| compound | symmetry | case | functional | remark | electron affinity [eV] |
|---|---|---|---|---|---|
| BaYAgSe2S | Cmcm | (130) surface, ending in Ag over BaS, from the bulk band edges | hybrid DFT (HSE06) | - | 2.58 |
| Bi₂TeO₆ | Cmce, no. 64 | (110) slab, outermost layer O, subsurface Bi, from the bulk band edges | DFT (r2SCAN) | - | 5.06 |
| Sr₃Ga₂O₆ | I4/mmm, no. 139 | (103) slab, outermost layer 2 O, subsurface Ga and Sr, from the bulk band edges | hybrid DFT (HSE06) | - | 2.68 |
| CaTaO2N | Pmc21 | (100) surface, ending in half a plane of CaO over O, from the bulk band edges | hybrid DFT (HSE06) | - | 2.35 |
| AlGeTe3 | P-31m | (10-11) surface, ending in Te over Al, from the bulk band edges | hybrid DFT (HSE06) | - | 4.11 |
| IrGa₃ | P4₂/mnm, no. 136 | (111) slab, outermost layer Ga, subsurface half a plane of Ga and 2 Ga, from the bulk band edges | hybrid DFT (HSE06) | - | 4.26 |
| InGa₂Cl₇ | Pna2₁, no. 33 | (100) slab, outermost layer Cl, subsurface Cl, Cl and InGa, from the bulk band edges | r2SCAN+rVV10 | - | 3.04 |
| Sr₃GaRhO₆ | R3̄c, no. 167 | (112̄0) slab, outermost layer 2 Sr, subsurface 2 O, from the bulk band edges | hybrid DFT (HSE06) | - | -0.46 |
| InAlN2 | I-42d | (101) surface, ending in half a plane of N over In, from the bulk band edges | hybrid DFT (HSE06) | - | 2.60 |
| Mg₂B₂₄C | P4̄n2, no. 118 | (110) slab, outermost layer 2 B, subsurface 2 B and 2 B, from the bulk band edges | hybrid DFT (HSE06) | - | 3.72 |
| Ca₅Sn₂As₆ | Pbam, no. 55 | (110) slab, outermost layer Ca, subsurface As, Ca and SnAs₂, from the bulk band edges | r2SCAN+rVV10 | - | 1.71 |
| calcium metavanadate | C2/m, no. 12 | (010) slab, outermost layer CaV₂O₆, subsurface CaV₂O₆, from the bulk band edges | hybrid DFT (HSE06) | - | 3.89 |
| BiTa₇O₁₉ | P6̄c2, no. 188 | (0001) slab, outermost layer half a plane of O, subsurface O, from the bulk band edges | DFT (r2SCAN) | - | 5.94 |
| zeolite Li-ABW (LiAlSiO₄·H₂O) | - | (100) slab, outermost layer O, subsurface H2O, from the bulk band edges | DFT (r2SCAN) | - | 1.84 |
| MgGe₂O₅ | C2/c, no. 15 | (100) slab, outermost layer O, subsurface O and MgGe₂O, from the bulk band edges | DFT (r2SCAN) | - | 4.24 |
| Mg6Ge2Si | Immm | (013) surface, ending in 3 Mg over Ge2Si, from the bulk band edges | DFT (r2SCAN) | - | 2.79 |
| magnesium cyanamide | R3̄m, no. 166 | (101̄4) slab, outermost layer N, subsurface MgC, from the bulk band edges | DFT (r2SCAN) | - | 2.02 |
| Sr₂PdO₃ | Immm, no. 71 | (110) slab, outermost layer Sr₂PdO₂, subsurface O, from the bulk band edges | DFT (r2SCAN) | - | 2.75 |
| RbAu | Pm-3m | (100) surface, ending in half a plane of Rb over Au, from the bulk band edges | hybrid DFT (HSE06) | The ionisation energy lies outside the usual range, so it may be wrong | 1.09 |
| CsGaTe₂ | C2/c, no. 15 | (110) slab, outermost layer GaTe₂, subsurface CsTe, from the bulk band edges | r2SCAN+rVV10 | - | 2.89 |
| Y3CuO6 | P-1 | (1-10) surface, ending in O over O and O, from the bulk band edges | DFT (r2SCAN) | - | 5.17 |
| Ba₃Se₄I₂ | C2/c, no. 15 | (110) slab, outermost layer Ba, subsurface Se and I, from the bulk band edges | hybrid DFT (HSE06) | - | 1.96 |
| NiSb2F8 | C2/c | (001) surface, ending in F over F, from the bulk band edges | r2SCAN+U | - | 3.33 |
| GaAl₃Sb₄ | P4̄3m, no. 215 | (210) slab, outermost layer half a plane of GaAl, subsurface 2 Sb, from the bulk band edges | hybrid DFT (HSE06) | - | 3.87 |